First-principles data

- H7Mg2Rb3 (space group #139): hybrid DFT (HSE06) calculated band gap 4.25 eV
- Cs3PSe7Sn (space group #2): r2SCAN+rVV10 hole mass (at 14° from [1−11]) 8.0 m_e, hole mass (at 4° from a) 40 m_e
- Rb3SnSb3 (space group Cm): r2SCAN+rVV10 absorption of a small sphere in water (400 to 700 nm) 8.7 μm²/μm³, absorption of a small sphere in water (700 to 1350 nm) 1.6 μm²/μm³
- Ag2AsBiSe4 (space group #74): hybrid DFT (HSE06) calculated band gap 0.28 eV
- Fe6GaGe (space group P4/mmm): DFT (r2SCAN) unscreened plasma energy of free electrons 4.28 eV, least unscreened plasma energy over polarisations 4.21 eV, lowest plasmon 18.58 eV, plasmonic quality −ε1/ε2 at 633 nm 0.44, sunlight absorbed by an opaque piece 37 %, daylight through a 10 nm film 21 %
- AgP2Pt5 (space group #71): DFT (r2SCAN) plasma frequency 3.67 eV, rms Fermi velocity 4.16 ×10⁵ m/s, resistivity times mean free path 17.2 ×10⁻¹⁶ Ω m², lowest plasma frequency 3.44 eV, highest plasma frequency 3.89 eV, resistivity times mean free path along best axis 15.6 ×10⁻¹⁶ Ω m²
- Ca2In3 (space group #43): DFT (r2SCAN) colour CIELAB (L*) 85, colour CIELAB (a*) -1, colour CIELAB (b*) 10, colour CIELAB (C*) 10
- BrO2PbSb (space group #63): DFT (r2SCAN) electron mass (along c) 0.27 m_e, electron mass (along a) 0.31 m_e, electron mass (along b) 0.52 m_e
- Sr2CaTi3O9 (space group Pm): DFT (r2SCAN) electron mass (along [101]) 0.66 m_e, electron mass (along b) 0.87 m_e, electron mass (along [10−1]) 3.8 m_e
- As4Fe4NaSr (space group #65): DFT (r2SCAN) plasma frequency 1.63 eV, rms Fermi velocity 2.03 ×10⁵ m/s, resistivity times mean free path 43.9 ×10⁻¹⁶ Ω m², lowest plasma frequency 1.27 eV, highest plasma frequency 1.99 eV, resistivity times mean free path along best axis 31.3 ×10⁻¹⁶ Ω m²
- MgPt2Sb2Zr (space group #122): r2SCAN + SOC valence spin splitting 8 meV, valence spin splitting coefficient α 0.38 eV Å, conduction spin splitting 0.00 meV, conduction spin splitting coefficient α 0.09 eV Å
- InGaAlSb3 (space group Imm2): r2SCAN+rVV10 electrons per atom (filled shells, In 5s) 1.1, band centre from the valence band top (filled shells, In 5s) -6.03 eV, electrons per atom (filled shells, In 5p) 1.9, electrons per atom (filled shells, Ga 4s) 1.2, band centre from the valence band top (filled shells, Ga 4s) -6.88 eV, electrons per atom (filled shells, Ga 4p) 2.0
- NbPt12Zn3 (space group #123): DFT (r2SCAN) mean Bader basin volume (Nb) 11.2 Å³, mean Bader basin volume (Pt) 16.6 Å³, mean Bader basin volume (Zn) 9.9 Å³
- CuMnNiSe3 (space group #11): r2SCAN+rVV10 mean Bader basin volume (Cu) 12.5 Å³, mean Bader basin volume (Ni) 11.7 Å³, mean Bader basin volume (Mn) 10.9 Å³, mean Bader basin volume (Se) 26.6 Å³
- Ca2CrO6Ta (space group #14): r2SCAN+U shear modulus 106 GPa, Young's modulus 268 GPa, Poisson ratio 0.26, density 5.92 g/cm³, hydrostatic bulk modulus 185 GPa, universal anisotropy index 0.10
- Y4Te3S4 (space group C2/m): r2SCAN+rVV10 bulk modulus 57 GPa